DFT results

## CuCd2GaSe4 (space group Fmm2)
PET-OMat-S (machine-learned potential) results
volume: 26 Å³/atom

## Pt2TeSe (space group P-6m2)
r2SCAN results
volume: 20 Å³/atom

## AgInTeSe (space group I212121)
SOGGA results
volume: 30 Å³/atom

## Y4RhNi (space group C2/c)
PET-OMat-S (machine-learned potential) results
volume: 25 Å³/atom

## Mg2LaAu4Zn (space group R-3m)
PBEsol results
volume: 20 Å³/atom

## Ca2Al3Se6 (space group C2/m)
r2SCAN results
volume: 23 Å³/atom

## BeZn4S3Te2 (space group R3m)
HSE06 results
volume: 22 Å³/atom

## Ca3CuGa3Sn2 (space group P-62m)
PET-MAD-S 1.6 (machine-learned potential) results
volume: 23 Å³/atom